At the HISS level, a 2D sheet of orthorhombic In2SeS [Imm2] (2 layers) shows an electron affinity (EA) of 4.27 eV.
According to mBEEF, CuSn2SeS3 [R-3m] has a N(E) within ~0.4 eV of E_F of 0.373 states/eV per atom.
According to LDA, Sr substituting for K in KCdN3O6 [R3] (1 in 4) has a net spin magnetic moment per cell of 0.996 Bohr magnetons and a maximum spin magnetic moment on a single atom of 0.046 Bohr magnetons.
At the PBEsol level, the (11-20) rhombohedral Sr-Rh-Zn-In compound SrRhZnIn surface [R3m] (8.8 Å film) shows an E_vac − E_F of 3.53 eV.
At the PET-OMat-S (machine-learned potential) level, rhombohedral calcium hafnium niobium nitride (Ca4HfNb3N8) [R-3m] shows a Hill-averaged shear modulus G_H of 130.9 GPa, a Hill Young's modulus E_H of 316.0 GPa, a C11 of 368.0 GPa, a C12 of 90.63 GPa, a C13 of 91.79 GPa and a C33 of 335.6 GPa.
At the WC level, a 2D sheet of PtTeCl2 shows an electron affinity (EA) of 5.21 eV.
At the r²SCAN level, the (010) surface plane of orthorhombic rubidium titanium fluoride (Rb2TiF5) [Immm] (12.6 Å film) shows a ⟨d_NN⟩ of 2.136 angstrom, a slab thickness between the outermost nuclei of 11.65 angstrom and a shortest interatomic distance d_min of 1.883 angstrom.
According to WC, the neutral Va_La defect (next to 3 Ge and 3 Te) in triclinic La6Ge2Te3S [P-1] (36-atom cell, from the pure elements) (remark: doubtful: it includes the strain energy of another functional's geometry) has an E_f of 4.43 eV.
According to MACE-MPA-0 (machine-learned potential), the In_Bi defect in hexagonal Yb-Ag-Bi compound YbAgBi [P6_3mc] (1 in 12) has a substitution energy E_sub of 0.90 eV.
At the r²SCAN level, orthorhombic Ta-Nb-W compound Ta2NbW9 [Immm] shows a N(E) within ~0.4 eV of E_F of 0.393 states/eV per atom, a Hill-averaged shear modulus G_H of 125.9 GPa, a Hill Young's modulus E_H of 329.6 GPa, a ν_H of 0.309, a v_L (polycrystal) of 5.046 km/s and a transverse acoustic velocity v_T in polycrystalline form of 2.652 km/s.
According to PBEsol+D3(BJ), the (100) orthorhombic Cd3Hg2SeTe4 surface [Imm2] (4.6 Å film) has an E_vac − E_VBM of 5.26 eV.
According to r²SCAN, the (001) orthorhombic Co-Ga compound CoGa2 surface [Cmcm] (6.9 Å film) has an E_vac − E_F of 4.49 eV.